At the PBEsol level, C₅Ta₃WZr [Cm] (+1.5% biaxial strain in the (010) plane) shows a cell length a of 10.62 Å, a unit cell dimension b of 3.122 Å, a lattice parameter c of 7.853 Å, a volumetric mass density of 12.86 g/cm^3, a mean nearest-neighbor separation of 2.207 Å and a shortest C–neighbor distance in the first coordination shell of 2.184 Å.

Measurements on ZrSiO4 (body-centred tetragonal, I41/amd) find a band gap of 6.5 eV (approximate experimental value). At the GW (G₀W₀@LDA) level, ZrSiO4 [Cmmm] shows a computed energy gap of 3.39 eV.